Computed values

compound	symmetry	system	functional	remark	result
(001)-oriented Mg5Pt6In surface	Immm	12.5 Å thin film	r²SCAN	-	surface energy per unit area 1.64 J/m^2
NbNi2Zn3	P4/mmm	platinum atom occupying a nickel lattice site, 1 of 8 replaced	WC	-	DOS within ~0.4 eV of EF 0.528 states/eV per atom
ZrTaSi	-	thin (001)-oriented layer, slab thickness of about 7 Å, surface indexed in the ordered cell	HSE03+SOC	-	DOS within ~0.2 eV of EF 0.534 states/eV per atom
(101)-oriented Mg4Pd5Au surface	P4/mmm	12.6 Å thin film	r2SCAN+SOC	doubtful: it includes the strain energy of another functional's geometry	surface energy per unit area 1.47 J/m^2
(110)-oriented Ca5Pd4Ag surface	P4/mmm	9.9 Å thin film	GGA-PBEsol	-	WF 3.00 eV
(11-20)-oriented TlCdSbBr6 surface	P312	7.1 Å thin film	HSE	-	calculated band gap Eg 4.10 eV
(10-10)-oriented CaNi2Ga surface	P63/mmc	10.6 Å thin film	DFT-LDA	doubtful	DOS within ~0.2 eV of EF 0.826 states/eV per atom
TiMoSe4	C2/m	free-standing 2D crystal, 1 ML	r2SCAN+D3(BJ)	-	calculated band gap Eg 0.00 eV